Calculated properties

formula, symmetry, case, functional, remark, result
trigonal ordered TiS0.5Se1.5, #156, "neutral Se-site vacancy (V_Se) (site 2 of 3), pure-element reservoirs, 24-atom supercell", PBE+D3(BJ), -, formation energy 2.96 eV
monoclinic ordered W0.5Mo0.5Se2, #12, "ultrathin sheet, 1 ML", r²SCAN+rVV10, -, ionization energy 5.46 eV
monoclinic TiSi2O6, #5, "P replacing O (P_O) (site 3 of 3), with 16.7% phosphorus", DFT (PBE), -, net spin moment of the cell 1 μB; largest spin moment on one atom 0.355 μB
CoNiCuAl, I-4m2, "neutral Ni vacancy, 32-atom cell", r2SCAN meta-GGA, -, density of states within about 0.4 eV of the Fermi level 0.635 states/eV per atom; spin polarisation near the Fermi level -43.43 %; net spin moment of the cell 14.11 μB; largest spin moment on one atom 1.578 μB
orthorhombic InGaNAs, #25, -, DFT (PBEsol), -, density 6.123 g/cm³; mean distance to the nearest neighbour 2.157 Å; mean distance from Ga to its 2 nearest neighbours 1.982 Å; mean distance from In to its 2 nearest neighbours 2.224 Å
orthorhombic Ni2InBi(100) surface, #31, 6.0 Å slab, PW91, -, work function 4.21 eV
monoclinic GaAl3N2P2, #6, "neutral Al-site vacancy (V_Al) (site 3 of 3), 32-atom simulation cell", DFT (PBE), "doubtful: the moment doesn't fit the electron count, so bands are partly filled on this k-mesh", net spin moment of the cell 1.332 μB; largest spin moment on one atom 0.192 μB
cubic BaSnO3, #221, "Y replacing Ba (Y_Ba), site fraction 1/7", DFT (PBEsol), -, lattice constant a 4.141 Å; mean distance from the doped site to its 12 nearest neighbours 2.770 Å; change in volume per atom 1.156 %